compound; symmetry; theory; energy of formation [eV per atom]
rhombohedral Ag-Zn-Al compound Ag3ZnAl3; R3m; r²SCAN; 0.04
monoclinic Mg-Ag-Ga compound MgAg6Ga5; C2/m; r²SCAN; 0.01
cubic Ni-Rh compound Ni7Rh; Fm-3m; r²SCAN; 0.01
C15H18N2O2; P-1; r2SCAN+rVV10; -0.20